Calculated properties

Within r2SCAN+rVV10, CsSc3Te4 in P-3m1, #164 is found to have a net spin moment of 0.00 μB per atom. Ta6Au5C4 in R-3m was studied in DFT (r2SCAN), where its cell volume per atom equals 14.4 Å^3/atom. The K_Ba defect in BaLaHOF2 in R-3m, #166 was studied in derived from HSE06, and from the study of a defect (r2SCAN+rVV10, against HSE06's band edges), where its depth of the dopant acceptor level from the nearest band edge equals 1.49 eV. Within DFT (PBEsol), Ni8IrAl8Si2 in R-3m, #166 is found to have a G of 78 GPa and an elastic modulus of 203 GPa. Within DFT (r2SCAN), Zr4SiCN4 in R3m, #160 is found to have an E_form of -1.55 eV atom⁻¹. Ba2NiNbO6 in P6_3mc, #186 was studied in r2SCAN+U, where its E_form equals -2.72 eV atom⁻¹. Pt6SnBi in Cmcm, #63 was studied in DFT (r2SCAN), where its cell volume per atom equals 17.5 Å^3/atom. The (001) surface of PbMg8Cd15Zn8O32 in C2/m was studied in DFT (r2SCAN), where its surface energy per unit area equals 0.66 J/m^2. The (0001) surface of Ba2CaB2N4 in R-3m was studied in r2SCAN+rVV10 (remark: may be polar), where its surface energy per unit area equals 1.21 J/m^2. Within DFT (r2SCAN), Sc5Pt26Te10 in I-4 is found to have a net spin moment of 0.00 μB per atom. Ca2As2O7 in C2, #5 was studied in r2SCAN+rVV10, where its G equals 36 GPa and its elastic modulus equals 95 GPa. TlBi2GaO6 in Pcc2 was studied in hybrid DFT (HSE06), where its calculated direct band gap equals 2.19 eV and its calculated E_gap with SO coupling equals 2.11 eV. Within r2SCAN+rVV10, Rb2Nb34Sb9Te4I2 in Imm2, #44 is found to have a cell volume per atom of 22.0 Å^3/atom. SiO2 in I-42d, #122 was studied in DFT (r2SCAN), where its theoretical density equals 2.23 g/cm3 and its atomization energy per atom equals 6.47 eV atom⁻¹. As measured, SiO2 (hexagonal quartz-like) has a density of 2.65 g/cm³. As measured, SiO2 (phase not stated) has a cohesive energy of 6.43 eV per atom (heats of formation). Within DFT (r2SCAN), a (010)-oriented surface of LiAlSiO4 in Pnma, #62 is found to have an ionization potential (IP) of 6.71 eV. Within DFT (r2SCAN), Fe3Co4Al in Im-3m, #229 is found to have a maximum atomic magnetic moment μ_max of 3.05 μB, a μ_0M of 1.90 T, an abs(P(E_F)) of 62 % and an energy change from FM to the most stable non-FM ordering of 205 meV per magnetic atom.